First-principles data

r2SCAN on HSE06 geometries run on HfO2 in Pca21, C on O's site next to a vacancy of O, charge -1, spin 1/2, on the O site with 3 Hf at a mean 2.10 Å and the O site with 4 Hf at a mean 2.18 Å, about C1 symmetry, nucleus: Hf with 6 O at 2.09 to 2.21 Å, with the most spin (remark: hardly checked against measurements for such a metal; this charge is never the stable one; the electron may be partly the host's own; the orbital term is left out, and may be large; the isotropic part lacks core polarization) finished: Hf-177 isotropic HFCC = 301 MHz, dipolar ¹⁷⁷Hf hyperfine coupling constant T (A∥ = a_iso + 2T) = 15.5 MHz